Calculations on SiGe(110) with a PtGe2 overlayer with r²SCAN with HSE06 band edges yield a φBn of 0.960 eV and a φBp of 0.0744 eV.
With HSE06 with r²SCAN's spin-orbit shift, we obtain for a PtTeS/Mo0.5W0.5Se2 van der Waals heterostructure (remark: unreliable, as it has next to no gap) a calculated bandgap of Mo0.5W0.5Se2 of 1.76 eV and a calculated bandgap of PtTeS of 1.23 eV.
With r²SCAN+rVV10 with HSE06 band edges, we obtain for the Y2Si2O7(110)–Mo(110) interface a φBn of 1.95 eV.
Calculations on the cubic SrTiO3(100)/orthorhombic Cs2S3(010) heterointerface with r²SCAN+rVV10 with HSE06 band edges yield a VBO (SrTiO3 − Cs2S3) of -1.61 eV and a CBO (SrTiO3 − Cs2S3) of -0.687 eV.
With r²SCAN+rVV10 with HSE06 band edges, we obtain for the rhombohedral TeO3(01-12)/hexagonal ZnO(10-10) heterointerface a VBO (TeO3 − ZnO) of -1.89 eV and a CBO (TeO3 − ZnO) of -1.27 eV.
Calculations on P6/mmm VB2(10-12) on P3121 Te(10-10) with r²SCAN+rVV10 with HSE06 band edges (remark: this method failed a lab check: a barrier's change between two metals on one substrate) yield a φBn of 0.209 eV and a φBp of 0.203 eV.
Calculations on the hexagonal Be(0001)/orthorhombic BaPd(010) interface with r²SCAN+rVV10 yield an ideal work of separation of 1.36 J/m^2, a shortest distance across the interface of 3.04 Å and a contact potential difference of 3.30 eV.
With r²SCAN+rVV10, we obtain for the cubic TiN(100)/cubic HgF2(100) interface a shortest distance across the interface of 1.77 Å and an interface dipole of -4.63 eV.